Calculated properties

Compound; Symmetry; System; Theory; Remark; Density of states within about 0.2 eV of the Fermi energy [states/eV per atom]
Ag3In6Sr2 (10-10); P-62m; d_slab = 7.3 Å; PBEsol; doubtful; 0.449
Zr6N2O; Pnnm; (001) surface, 14.6 Å film; LDA; -; 0.677